Calculated properties

According to r2SCAN+U, Na2Co3Cl8 in No. 166 has a mean Bader basin volume (Na) of 9.6 Å³, a mean Bader basin volume (Co) of 10.7 Å³ and a mean Bader basin volume (Cl) of 29.2 Å³. At the DFT-r2SCAN level, Sr2HfNbO6 in No. 12 shows a field gradient Vzz (Sr) of -3.04 ×10²¹ V/m², a field gradient's asymmetry (Sr) of 0.45, a quadrupole coupling size (Sr) of 22.4 MHz, a highest NQR line (Sr) of 3.67 MHz, a field gradient Vzz (Hf) of -2.95 ×10²¹ V/m² and a field gradient's asymmetry (Hf) of 0.40.